Simulation summary

We ran DFT-PBEsol on a neutral hafnium antisite on the magnesium site in HfMgSc2 in P4/mmm, no. 123 (48 atoms per supercell) and found that its density of states within about 0.4 eV of the Fermi energy is 1.149 states/eV per atom.
We ran r2SCAN+rVV10 on a substitutional molybdenum impurity at the chromium site in AuCrPd2 in P4/mmm, no. 123 (1-in-8 replacement) (remark: doubtful: it includes the strain energy of another functional's geometry) and found that its ΔE_sub is 0.57 eV.
We ran BLYP on InGa3Se4Te4 in P1 and found that its electron effective mass m* is 0.22 m_e.
When the (11-20) facet of Sb2SeY3 in P-3m1, no. 164 (film 4.2 angstroms in thickness) is calculated with HISS+SOC, the density of states within about 0.2 eV of the Fermi energy is 0.470 states/eV per atom.
We ran vdW-DF3-opt2 on BaLaSb in I4/mmm, no. 139 and found that its density of states within about 0.4 eV of the Fermi energy is 1.139 states/eV per atom.
We ran optB88-vdW on a substitutional oxygen impurity at the nitrogen site (next to 3 Ca, 2 Hf and 1 Ta) in Ca2HfN4Ta in P2/m, no. 10 (1-in-16 replacement) and found that its density of states within about 0.4 eV of the Fermi energy is 0.222 states/eV per atom.
When a substitutional hafnium impurity at the tantalum site in TaW7 in Pm-3, no. 200 (1-in-8 replacement) is calculated with HSEsol (remark: doubtful), the density of states within about 0.4 eV of the Fermi energy is 0.407 states/eV per atom.
When the (010) facet of Hg3S4Zn in Cm, no. 8 (film 4.0 angstroms in thickness) is calculated with DFT-HSE06, the computed smallest valence-to-conduction band gap at the same k-point is 2.381 eV.